Formula, Case, Functional, Remark, Result
O diffusion along the Σ9 (114)[1-10] symmetric tilt grain boundary in bcc Mo, -, r²SCAN, "this method missed its lab check; the saddle lies below the minimum in this method, so it's no true barrier", "activation energy in the easiest direction minus the bulk value 0.91 eV; lowest grain-boundary diffusion activation energy relative to bulk, including the segregation energy -1.53 eV"
ligand-exchange channel of the gas-phase WF6 + SiH3N(CH3)2 reaction leading to W(N(CH3)2)F5 + SiH3F, -, CCSD(T)//ωB97X-D3(BJ), not checked against measurements, enthalpy change of the reaction at 298 K -79.1 kJ mol⁻¹
SiF2I2* → SiFI2* + F* on Ni/Si-terminated NiSi(111), -, harmonic transition-state theory on RPBE//rev-vdW-DF2, "only an estimate, as no saddle converged; the reactant is unbound in this method, so this means little", log10 of the rate constant of the forward reaction in s⁻¹ at 200 °C -0.1; log10 of the rate constant of the forward reaction in s⁻¹ at 300 °C 2.2; log10 of the rate constant of the forward reaction in s⁻¹ at 400 °C 3.7
nitrogen-on-oxygen substitutional defect in amorphous indium-gallium-zinc oxide (In:Ga:Zn molar ratio of 1:4:1), "at an O site originally bonded to Ga at 1.91 Å, Zn at 1.92 Å, In at 2.44 Å", DD-PBE0, "a learned potential made the glass; not checked against measurements, and a related check on crystals missed; one site in one model", "ΔE_rxn of O vacancy filling (½N2 reference, charge 0 → -1, E_F = E_C, negative when favored) -1.04 eV; ΔE_rxn of O vacancy filling (½N2 reference, charge +2 → -1, E_F = E_C, negative when favored) -1.69 eV"
rutile TiO2 with 1 Sr for Ti and 1 O vacancy in 16 formula units, "lowest arrangement found, stress-free, space group Cm, the ideal rutile cell's axes a ≤ b, single domain at 0 K and fixed strain", r2SCAN+rVV10 with PBEsol's Born charges and ε∞, "this method missed its lab check; the rutile cell is partly reconstructed; the rutile cell can't hold a distortion that may lower it; the cell is polar, so this may be a frozen ferroelectric's response; undoped rutile TiO2 comes out much too soft", smallest eigenvalue of the static dielectric tensor 57.5; principal static dielectric constant ε_2 (ε_1 ≤ ε_2 ≤ ε_3) 120; maximum static dielectric eigenvalue ε_max 202
the gas-phase dissociative electron attachment e⁻ + GaCl(NMe3) → GaCl⁻ + NMe3, -, B2GP-PLYP-D3(BJ)//ωB97X-D3(BJ), not checked against measurements, thermodynamic threshold energy at 0 K 0.47 eV
aqueous cleavage of the Si-H bond of Si(OSiH3)3-H (a cluster model of silicon's native oxide) by water (helped by HF), "3 further explicit waters, etchant at 1 mol/L, associative path", LC-ωPBE-D3(BJ)/SMD//B3LYP-D4, this method missed its lab check; the change with temperature is unreliable, log10 of the pseudo-first-order Eyring rate constant per bond in s⁻¹ at 80 °C and 1 mol/L etchant -5.7
a-InGaZnO4 at a low density of 4.75 g/cm³, "O atom (neighbours Ga at 1.87 Å (which has 4 O), Ga at 2.03 Å (4 O), In at 2.21 Å (5 O), In at 2.28 Å (5 O); 2.63 Å from the defect) at interstitial H (charge -1; as H on metal; nearest metals Ga at 1.6 Å, In at 2.6 Å, Zn at 2.7 Å, In at 3.4 Å and Ga at 3.6 Å)", LAK ΔSCF on r2SCAN geometries, "not checked against measurements; a learned potential made the glass; usually not the lowest form at this charge; without the cell's charged background, about 0.2 eV higher per unit of positive charge", O 1s core-level binding energy shift relative to the O average in the defect-free film 0.35 eV
adsorbate-free Cu (111) facet, "Al atom (bonded to F and 2 C, and to 2 Cu of the surface) of intact adsorbed AlMe2F, coverage 1.14 per nm²", r2SCAN+rVV10, -, aluminum–fluorine bond length 1.73 Å; aluminum–carbon bond length 1.97 Å; minimum Al–Cu bond distance to the substrate 2.67 Å; longest Al–Cu(surf) bond length 2.68 Å; z − z(top heavy atom of the adsorbate-free surface) 2.3 Å
Pt(111) at a terrace loading of 0.9 F/nm², "etch step *PtF2 + *F → PtF3(g) (the Pt is an adatom, and takes F from the terrace), 1.07 nm² cell", r2SCAN+rVV10, not checked against measurements; its electronic state is in doubt; the open-shell product is less sure, ΔE_r for forming the separated products 3.57 eV; ΔE_des of the gaseous product 3.87 eV
one Al adatom on free-standing monolayer 1T-PtSe2 with one Pt vacancy, where it lands from below, r2SCAN+rVV10, this method missed its lab check, Δz from the sheet mid-plane (positive upward) -0.55 Å
electron-impact ion-pair formation from gas-phase Re(OH)4 yielding Re(OH)3⁺ and OH⁻, -, CCSD(T)//ωB97X-D3(BJ), not checked against measurements; a ground state's spin is unsure, thermodynamic threshold energy at 0 K 9.26 eV
"clean, unfunctionalized surface of amorphous HfO2", "MoCl5 adsorbed, 1.19 nm² cell", HSE06-D3(BJ)//r2SCAN+rVV10, not checked against measurements; one patch of a glass that a learned potential made, energy change on adsorption of the intact molecule (negative if bound) -3.57 eV
clean Si(001)-(2×1) apart from the reaction site, "reaction PH2* → PH* + H* (decomposition of an adsorbed fragment; the group's H moves to a surface Si atom that is two bonds from its site, and its P atom bonds to a surface Si atom that is two bonds from its site) at the two atoms of one dimer (Si-PH2 and Ge-H), 2.36 nm² cell", transition-state theory on r2SCAN+rVV10, this method missed its lab check on barriers; a bare dimer is flat rather than buckled in some state; a spin crossing wasn't calculated; its electronic state is in doubt, log10 k (k in s⁻¹) at 400 °C 6.2; log10 k (k in s⁻¹) at 600 °C 7.7; log10 k (k in s⁻¹) at 800 °C 8.7; log10 k (k in s⁻¹) at 1000 °C 9.3
the gas-phase dissociation ZrMe(OMe)⁺ → ZrMe + OCH3⁺ (rearranged), -, ωB97M-V//ωB97X-D3(BJ), not checked against measurements; a ground state's spin is unsure, E_diss at 0 K 6.22 eV
the gas-phase dissociative electron attachment e⁻ + O2CH → CO2⁻ + H, parent molecule: the neutral radical of the formato ligand, ωB97M-V//ωB97X-D3(BJ), not checked against measurements, thermodynamic threshold energy at 0 K -0.03 eV